{"formula": "LaAuS2", "sg": "Pnnm", "xc": "hybrid DFT (HSE06)", "volume [Å³/atom]": 26}